Computed values

r²SCAN+U run on NiP2O6 (space group C2/c), (100) surface finished: surface energy γ = 0.9 J/m²
DFT-r2SCAN run on Sr3Nb4O12 (space group Im-3m), (211) surface finished: surface energy γ = 1.4 J/m²
DFT-r2SCAN run on Y3AlS6 (space group Pnnm), (310) surface (remark: may be polar) finished: surface energy γ = 0.9 J/m²
DFT-r2SCAN run on Y3CrO6(0001) surface (space group R-3) finished: surface energy γ = 1.5 J/m²
DFT-r2SCAN run on A15 V3Ni(110) surface finished: surface energy γ = 3.0 J/m²
r²SCAN+rVV10 run on CsAs2Te4(102) surface (space group P1) finished: surface energy γ = 0.2 J/m²
DFT-r2SCAN run on gamma-Nb4N3(100) surface (space group I4/mmm) finished: surface energy γ = 1.8 J/m²
r²SCAN+rVV10 run on MgIn2SnAs4(110) surface (space group I-42m) finished: surface energy γ = 0.7 J/m²